First-principles data

the reaction SiH2OC(CH3)(CHC(CH3)(O))* → SiHOC(CH3)(CHC(CH3)(O))* + H* on Sc/Si-terminated ScSi(010) (axes c < a < b) by r2SCAN+rVV10//rev-vdW-DF2 (remark: not checked against measurements; the program warned about an electronic state) => reaction energy (each species adsorbed separately) -0.32 eV
reduced-density amorphous InGaZnO₄ (ρ = 5.24 g cm⁻³), O atom (of a hydroxyl; neighbours In at 2.22 Å (which has 5 O), In at 2.25 Å (6 O), In at 2.30 Å (5 O); H at 0.969 Å; 0.97 Å from the defect) at interstitial H (charge +1; as a hydroxyl; nearest metals In at 2.6 Å, In at 2.7 Å, In at 2.7 Å, Zn at 2.7 Å and Zn at 3.6 Å), 1 eV line broadening, absolute energy scale set by the measured peak of ZnO by LAK with a full core hole on r2SCAN geometries (remark: not checked against measurements; a learned potential made the glass) => peak cross-section of the O K-edge absorption (1st of 3 peaks) 1.57 Mb, peak cross-section of the O K-edge absorption (2nd of 3 peaks) 0.70 Mb, peak cross-section of the O K-edge absorption (3rd of 3 peaks) 0.75 Mb
ionizing electron–Sn(CF₃) collision yielding CF₃⁺ + Sn + 2e in the gas phase by r2SCAN-D4//ωB97X-D3(BJ) (remark: not checked against measurements; an atom's spin-orbit lowering may be too small) => thermochemical threshold energy at 0 K 11.28 eV
gaseous ReO(NMe2), name: (dimethylamido)oxorhenium by binary-encounter-Bethe (BEB) theory on Hartree-Fock orbitals with an ωB97M-V threshold (remark: not checked against measurements; Hartree-Fock's electronic state may differ from DFT's) => peak total electron-impact ionization cross section 13.7 Å², electron energy at the peak of the ionization cross section 78 eV
clean (0001) facet of Ru, reaction Ru(PhEt)(Et-chd) → Ru(PhEt)* + Et-chd* (Ru(PhEt)(Et-chd) = (1-ethyl-1,4-cyclohexadiene)(ethylbenzene)ruthenium) at a full inhibitor layer of butanal (bound by butanal → C4H7O* + ½ H2; 3.8 per nm²), less one molecule per cell,, in-plane cell area 1.57 nm², pressure of the gas 10 Pa by transition-state theory on optB88-vdW//r2SCAN+rVV10 (remark: not checked against measurements; from a constrained structure, not a true saddle; the inhibitors move aside, over an unknown barrier; with estimated vibrations) => log10 of the rate constant of the reaction from the adsorbed state in s⁻¹ (250 °C) -2.7
an N vacancy near the interface of SiO2 on GaN(1-100), 1.8 Å into the GaN from interface 2, at a site bonded to 4 Ga by hybrid DFT (HSE06) (remark: one site in one model) => net spin moment (charge state -2) 1 μB, shortest distance across the vacancy, Ga-Ga (charge state -2) 2.40 Å, largest Hirshfeld spin of one atom, on Ga (charge state -2) 0.20 μB
atomic O adsorbed on Ru/Si-terminated CsCl-type RuSi(110) precovered with 13.4 O per nm², 0.97 nm² cell by rev-vdW-DF2 (remark: the surface itself rearranges; the layer rearranges into a lower form than its reference; may include a further rebuilding of the surface) => shortest bond from adsorbate O to surface Si 1.69 Å
amorphous In-Zn oxide (In:Zn = 2:1), O atom (bonded to 2 In and 1 Zn; to 3 In and 1 Zn without the defect; 3.06 Å from the defect) at interstitial H (charge -1; as a hydroxyl; nearest metals Zn at 2.5 Å, Zn at 2.6 Å, In at 2.6 Å, In at 2.6 Å and In at 2.8 Å) by LAK on r2SCAN geometries (remark: such values missed their lab check; a learned potential made the glass; it may ionize in a larger cell; metals trap two of the electrons, and in HSE06 such forms are almost never as stable as charge +1; includes a lasting rearrangement of the glass) => quadrupole coupling C_Q of ¹⁷O 2.40 MHz
β-gallia, iron at the gallium position, charge 0, spin 5/2, on the Ga site with 6 O at a mean 2.00 Å, about Cs symmetry, nucleus: Fe with 6 O at 1.96 to 2.12 Å, part of the defect and with the most spin by r2SCAN on HSE06 geometries => net spin on the atom (in its Voronoi cell) 4.200 electrons
In vacancy with 3 added H atoms near the amorphous HfO₂/amorphous In₃GaZn₂O₈ interface, 3.2 Å into the a-In₃GaZn₂O₈ from interface 1 by HISS (remark: one site in one model; includes a wider rearrangement of the stack; not checked against measurements) => passivation reaction energy (negative if exothermic) exchanging atoms with H2 molecules (Fermi level at mid-gap of amorphous In3GaZn2O8) -6.93 eV
Al-Al contact between fcc (111) faces with interfacial O at 3.2 at/nm², stacking from bottom to top, close-packed rows parallel, leads aligned by DFT (PBEsol) (remark: the same calculation in r2SCAN missed its lab check; an idealized interface) => work of separation (at the weakest cut) 1.57 J/m²
Ir(111), with a quarter layer of O in fcc hollows (2×2), N atom (bonded to N and C) of intact adsorbed benzotriazole, coverage 0.98 per nm² by RPBE ΔSCF on r2SCAN+rVV10 geometries (remark: its lab check passed, but had no case like this) => core-level N 1s binding energy (from the Fermi level, calibrated to one measured line) 398.70 eV
wurtzite AlN co-doped with 12.5% Mg and 12.5% Zr on the cation sublattice, with the dopants filling adjacent basal planes one after another, Al₃₆Mg₆Zr₆N₄₈ supercell, cell shape and volume relaxed to zero stress by r2SCAN+rVV10 => effective coordination number of Mg 3.9, mean bond length of Mg 2.015 Å, effective coordination number of Al 4.0, mean bond length of Al 1.911 Å, effective coordination number of Zr 3.8, mean bond length of Zr 2.023 Å
amorphous SiO2 with one OH group to six Si (modelled as Si36O75H6), reaction Si-OH + HF → Si-F + H2O of one molecule with one Si-OH bond, at one 1.6 Å bond picked for a low product, with the attacked Si bonded to 4 O, and the leaving O to 1 H and 1 Si at an angle of 118° to the bond by r2SCAN+rVV10 (remark: the glass is a bond-switching model) => zero-point correction to the energy of the molecule beside the bond before it reacts (relative to the free gas and the empty glass) 0.08 eV, zero-point correction to the reaction energy (from the free gas and the empty glass, with the by-product removed to the gas) 0.00 eV
wurtzite AlN co-doped with Zn (8.33% of cation sites) and Si (8.33% of cation sites), (0001) epitaxial film, +2% biaxial strain, alloy modeled by one Al₄₀Zn₄Si₄N₄₈ SQS by r2SCAN+rVV10 => mean Born effective charge of Al (perpendicular to c) 2.57 e, mean Born effective charge of Al (along c) 2.73 e, mean Born effective charge of Zn (perpendicular to c) 1.79 e, mean Born effective charge of Zn (along c) 1.91 e, mean Born effective charge of Si (perpendicular to c) 3.08 e, mean Born effective charge of Si (along c) 3.35 e
O-transfer channel of the gas-phase CrO₂Cl₂ + CO reaction leading to CrOCl₂ + CO₂ by ωB97M-V//ωB97X-D3(BJ) (remark: this method missed its lab check on transition metals' reaction enthalpies) => reaction enthalpy at 298 K -218.5 kJ/mol, Gibbs energy of reaction at 100 °C and 1 bar -225.1 kJ/mol, Gibbs energy of reaction at 200 °C and 1 bar -226.5 kJ/mol, Gibbs energy of reaction at 300 °C and 1 bar -227.9 kJ/mol, Gibbs energy of reaction at 400 °C and 1 bar -229.2 kJ/mol